{"compound": "isolated system of one neutral lutetium atom and one neutral gold atom", "system": "lowest state found, impact parameter b = 0, vs. Ecm", "method": "scalar-relativistic ωB97M-V", "remark": "not checked against measurements", "r_min(E = 1000 eV) [Å]": 0.765, "r_min(E = 3000 eV) [Å]": 0.581}
{"compound": "isolated system of one neutral iron atom and one neutral platinum atom", "system": "lowest state found, impact parameter b = 0, vs. Ecm", "method": "scalar-relativistic r2SCAN", "remark": "not checked against measurements; lacks spin-orbit coupling, which matters here", "r_min(E = 1 eV) [Å]": 1.691, "r_min(E = 3 eV) [Å]": 1.631, "r_min(E = 10 eV) [Å]": 1.497, "r_min(E = 30 eV) [Å]": 1.312, "r_min(E = 100 eV) [Å]": 1.073}
{"compound": "isolated system of one neutral ruthenium atom and one neutral tin atom", "system": "lowest state found, impact parameter b = 0, vs. Ecm", "method": "scalar-relativistic ωB97M-V", "remark": "not checked against measurements", "r_min(E = 1000 eV) [Å]": 0.705, "r_min(E = 3000 eV) [Å]": 0.508}
{"compound": "an isolated pair of neutral Si and Ir atoms", "system": "lowest electronic state found, head-on collision, by centre-of-mass energy", "method": "scalar-relativistic MP2", "remark": "not checked against measurements; lacks spin-orbit coupling, which matters here", "r_min(E = 1 eV) [Å]": 1.592, "r_min(E = 3 eV) [Å]": 1.546, "r_min(E = 10 eV) [Å]": 1.435, "r_min(E = 30 eV) [Å]": 1.265, "r_min(E = 100 eV) [Å]": 1.033, "r_min(E = 300 eV) [Å]": 0.804}
{"compound": "isolated system of one neutral boron atom and one neutral scandium atom", "system": "lowest state found, impact parameter b = 0, vs. Ecm", "method": "scalar-relativistic Hartree-Fock", "remark": "not checked against measurements", "r_min(E = 1 eV) [Å]": 1.682, "r_min(E = 3 eV) [Å]": 1.541, "r_min(E = 10 eV) [Å]": 1.218, "r_min(E = 30 eV) [Å]": 0.948, "r_min(E = 100 eV) [Å]": 0.715, "r_min(E = 300 eV) [Å]": 0.497}
{"compound": "isolated system of one neutral potassium atom and one neutral vanadium atom", "system": "lowest state found, impact parameter b = 0, vs. Ecm", "method": "scalar-relativistic CCSD(T)", "remark": "not checked against measurements; less sure, as one determinant describes the pair poorly", "r_min(E = 1 eV) [Å]": 2.171, "r_min(E = 3 eV) [Å]": 1.858}
{"compound": "isolated system of one neutral sodium atom and one neutral argon atom", "system": "lowest state found, impact parameter b = 0, vs. Ecm", "method": "scalar-relativistic Hartree-Fock", "remark": "not checked against measurements", "r_min(E = 1000 eV) [Å]": 0.3943, "r_min(E = 3000 eV) [Å]": 0.2388}
{"compound": "isolated system of one neutral tin atom and one neutral iodine atom", "system": "lowest state found, impact parameter b = 0, vs. Ecm", "method": "scalar-relativistic LDA", "remark": "not checked against measurements", "r_min(E = 1 eV) [Å]": 2.038, "r_min(E = 3 eV) [Å]": 1.960, "r_min(E = 10 eV) [Å]": 1.791, "r_min(E = 30 eV) [Å]": 1.556, "r_min(E = 100 eV) [Å]": 1.258, "r_min(E = 300 eV) [Å]": 1.002}
{"compound": "an isolated pair of neutral K and Ba atoms", "system": "lowest electronic state found, head-on collision, by centre-of-mass energy", "method": "scalar-relativistic MP2", "remark": "not checked against measurements", "r_min(E = 1000 eV) [Å]": 0.607, "r_min(E = 3000 eV) [Å]": 0.4161}
{"compound": "isolated system of one neutral zirconium atom and one neutral osmium atom", "system": "lowest state found, impact parameter b = 0, vs. Ecm", "method": "scalar-relativistic Hartree-Fock", "remark": "not checked against measurements; lacks spin-orbit coupling, which matters here", "r_min(E = 1 eV) [Å]": 1.972, "r_min(E = 3 eV) [Å]": 1.798, "r_min(E = 10 eV) [Å]": 1.585, "r_min(E = 30 eV) [Å]": 1.394, "r_min(E = 100 eV) [Å]": 1.164}
{"compound": "isolated system of one neutral chromium atom and one neutral molybdenum atom", "system": "lowest state found, impact parameter b = 0, vs. Ecm", "method": "scalar-relativistic ωB97M-V", "remark": "not checked against measurements", "r_min(E = 1000 eV) [Å]": 0.589, "r_min(E = 3000 eV) [Å]": 0.4076}
{"compound": "isolated system of one neutral sulfur atom and one neutral lead atom", "system": "lowest state found, impact parameter b = 0, vs. Ecm", "method": "scalar-relativistic CCSD(T)", "remark": "not checked against measurements", "r_min(E = 300 eV) [Å]": 0.856, "r_min(E = 1000 eV) [Å]": 0.615, "r_min(E = 3000 eV) [Å]": 0.4282}